When the band of the antisymmetric Ge-H stretch of GeH3 bonded to Ge (2 modes per cell) at the reacting site after the step GeH4(g) → GeH3* + H* (at neighbouring atoms of two dimers in one row (bare Si and bare Ge)) on (2×1) reconstruction of clean Si(001) (supercell cross-section 2.4 nm²) is calculated with rev-vdW-DF2 (remark: not checked against measurements; the product may have lower forms), the infrared band strength per cell for out-of-plane polarisation is 12 km/mol.
When the band of the bend of OH bonded to Si (mixed with the antisymmetric Si-O stretch of OH bonded to Si; the 3rd highest in wavenumber of 4 such; one mode per cell) at the reacting site before the step O-H* + HfCl4 → O-HfCl3* + HCl on OH-terminated amorphous SiO2 (4.1 OH nm⁻²) (supercell cross-section 1.5 nm²) is calculated with rev-vdW-DF2 (remark: not checked against measurements; one small patch, and a learned potential made the glass), the infrared band strength per cell for out-of-plane polarisation is 13 km/mol.